DFT results

aqueous-phase Ge–H bond breaking by the OH⁻ ion in GeH2(GeH3)-H (a molecular model of germanium), 1 M etchant, +3 explicit H2O, direct reaction, no adduct formed / ωB97M-V/SMD//B3LYP-D4 (remark: this method missed its lab check; no saddle was found, so a constrained structure stands in for it) / Gibbs energy of the first transition state relative to the separated reactants (Ge-O forms, Ge-H breaks and H transfer, 25 °C): 124.3 kJ/mol
R3m InGaZnO4 with 11.1% of the Zn atoms replaced by Sb (1.4×10²¹ cm⁻³), periodically doped crystal, Ga and Zn segregated by layer, neutral dopants, cell held at the pristine r2SCAN size and shape, no spin-orbit interaction / TASK on r2SCAN geometries (remark: not checked against measurements) / theoretical mean energy of the in-gap impurity band above the valence band maximum: 1.45 eV / theoretical lower edge of the impurity band (IB) in the bandgap relative to E_V: 1.19 eV / theoretical highest energy of the in-gap dopant band relative to the VB edge: 1.52 eV / filling fraction of the dopant-induced band in the gap: 100 % / in-gap IB weight on Sb: 30 % / weight of the in-gap impurity band on the neighbors of Sb: 51 %
tausonite (STO), Ni at the Sr position (Ni(Sr)) / r2SCAN with HSE06 band edges (remark: less sure for a partly filled d or f shell; the host's gap is unsure; this method missed its lab check) / ε(2+/+) − E_v: 0.65 eV / E_c − ε(2+/+): 2.68 eV / ε(+/0) − E_v: 1.60 eV / E_c − ε(+/0): 1.73 eV / ε(0/-) − E_v: 2.82 eV / E_c − ε(0/-): 0.51 eV
Si atom occupying an Ta site in amorphous Ru37Ta37N26, mean across local environments, one per site / RPBE on r2SCAN geometries (remark: not checked against measurements; a learned potential made the glass; some hops differ from the host atom's; only 2 sites gave a value; sites were chosen for an easy hop of the host's atom) / vacancy binding energy, E_b, with a neighbouring Ta vacancy (positive if attractive): 0.46 eV / vacancy-hop activation energy relative to Ta self-diffusion (migration barrier difference minus binding energy): -1.22 eV
gas-phase dissociative ionization e⁻ + CuCp(NCMe) → CuCp⁺ + MeCN + 2 e⁻, NCMe: acetonitrile / PBE0-D3(BJ)//ωB97X-D3(BJ) (remark: not checked against measurements) / thermodynamic threshold (T = 0 K): 9.01 eV
amorphous In-Ga-Zn oxide (In:Ga:Zn = 4:2:3), O atom (bonded to 1 In, 1 Ga and 1 Zn; 3.34 Å from the defect) (the higher in shift of 2 such) at an O vacancy holding one H (charge -1; as H on metal; the missing O was bonded to 2 In and 2 Zn; nearest metals In at 2.1 Å, Zn at 2.2 Å, Zn at 2.3 Å, In at 2.4 Å and In at 2.8 Å) / r2SCAN (remark: not checked against measurements; a learned potential made the glass; it may ionize in a larger cell; metals trap two of the electrons, and in HSE06 such forms are almost never as stable as charge +1; without the cell's charged background, about 0.2 eV higher per unit of positive charge; with the core hole its sign may differ) / O 1s XPS binding energy shift (initial-state approximation) referenced to the mean of all O sites in the defect-free film: 0.16 eV / O 1s binding energy shift without final-state effects, relative to the same atom in the absence of the defect: 0.13 eV
the reaction Me-amd* → CH3NC(CH3)NCH2* + H* on Al/Rh-terminated RhAl(110), Me-amd: N,N'-dimethylacetamidinate / r2SCAN+rVV10//rev-vdW-DF2 (remark: the same calculation in rev-vdW-DF2 missed its lab check) / transition-state energy relative to the adsorbed reactant: 0.66 eV
H at the Cu/SiO2 coincidence phase boundary, (111) plane of Cu against the O-terminated (0001) plane of α-quartz SiO2, most stable interstitial site, one solute atom per 0.66 nm², matched at 4:1 surface cells, rotated by 0°, SiO2 strained by 2.8% and 2.8% / r2SCAN (remark: not checked against measurements; an idealized interface, with no sites tried inside the SiO2) / segregation energy relative to an interstitial site in bulk Cu (negative = favorable segregation): -0.87 eV
dried amorphous SiO2, with strained, exposed Si and 1.4 free OH per nm², MoCl5 adsorbed on a full inhibitor layer of (dimethylamino)trimethylsilane (bound by SiMe3(NMe2) → SiC3H9* + C2H6N*; 0.7 per nm²), 1.45 nm² cell / transition-state theory on optB88-vdW//r2SCAN+rVV10 (remark: not checked against measurements; one patch of a glass that a learned potential made; the slab has a lower form; with estimated vibrations) / Arrhenius E_des for intact molecular desorption at 400 °C: 0.98 eV / common logarithm of k_des in s⁻¹ for the molecularly adsorbed species leaving intact at 250 °C: 7.0 / common logarithm of k_des in s⁻¹ for the molecularly adsorbed species leaving intact at 400 °C: 9.2 / common logarithm of k_des in s⁻¹ for the molecularly adsorbed species leaving intact at 550 °C: 10.5
hexagonal titanium [P63/mmc, #194], substitutional Mo atom (Mo(Ti)) / r2SCAN / local magnetic moment on Mo: 0.0 Bohr magnetons / V_rel: -2.3 Å^3 / minimum Mo-Ti distance: 2.71 Å
polar o-ZrO2 co-doped with cation-site Gd (12.5%) and anion-site F (6.25%), cell and ions relaxed to zero stress, single Zr28Gd4O60F4 SQS cell, single-domain state, 1 along the long axis, 3 along P measured from the fluorite phase / PBEsol (remark: not checked against measurements) / elastic tensor component C11: 339 GPa / elastic tensor component C22: 351 GPa / elastic tensor component C33: 346 GPa / elastic tensor component C23: 126 GPa / elastic tensor component C13: 112 GPa / elastic tensor component C12: 138 GPa
amorphous HfF4, reaction Hf(NH3)* + 4 F* → Hf vacancy + HfF4(NH3)(g) at a top Hf atom (originally bonded to 6 F), 1.39 nm² cell / rev-vdW-DF2//r2SCAN+rVV10 (remark: not checked against measurements; one site of one small amorphous model) / desorption energy of the volatile etch product: 2.78 eV